When ZrTaC2 [P4/mmm] is calculated with PW91, the heat of formation is -0.8 eV atom⁻¹. We ran GGA-PBEsol on HfSiC2 [#156] and found that its volume is 13 A^3/atom.